| crystal | space group | case | functional | remark | result |
|---|---|---|---|---|---|
| hexagonal VN (vanadium nitride) | P6̄m2 | iron replacing vanadium | optB86b-vdW on r2SCAN geometries | not checked against measurements | solution energy (against bulk Fe and bulk V) 2.79 eV |
| bixbyite In2O3 | Ia-3 | Mo on In's site next to interstitial O, in its lowest form at each charge | HSE06 | an unsure charge correction; not checked against measurements | relaxation volume (charge +3, Fermi level at the valence band top) 6.9 Å³; relaxation volume (charge +3, Fermi level at the conduction band bottom) 24.7 Å³ |
| oxygen vacancy with an added hydrogen atom near the interface of HfO₂ deposited on GaN(0001) | - | 0.8 Å deep in a-HfO₂ on Ga-face GaN (0001), interface 1 | HSE06 | one site in one model; the passivant doesn't stay bonded at the defect; includes a wider rearrangement of the stack; this method missed its lab check | transition level above valence band of GaN (+3/+1) 1.48 eV |
| amorphous SiO₂ with a surface F coverage of 4.1 nm⁻² | - | etch step (*O)3SiF + HF(g) → (*O)2SiF2 + *OH (HF breaking the Si-O back bond), at the Si atom initially bonded to one F (1.56 Å) and three O (1.61, 1.62, 1.64 Å), 1.64 Å bond cleaved, 1.45 nm² surface cell | transition-state theory on HSE06-D3(BJ)//r2SCAN+rVV10 with a ωB97M-V cluster correction | r2SCAN+rVV10 missed its lab check on barriers; one patch of a glass that a learned potential made; one site of one small amorphous model; the surface is metastable, as it has a lower form | log10 of the rate of crossing the barrier in s⁻¹ (from the gas at 1 Torr, per free site, 25 °C) -14.7; log10 of the rate of crossing the barrier in s⁻¹ (from the gas at 1 Torr, per free site, 250 °C) -7.4; log10 of the rate of crossing the barrier in s⁻¹ (from the gas at 1 Torr, per free site, 600 °C) -3.4; log10 of the rate constant of crossing the barrier in s⁻¹ (from the adsorbed state, 25 °C) -8.9; log10 of the rate constant of crossing the barrier in s⁻¹ (from the adsorbed state, 250 °C) -0.2 |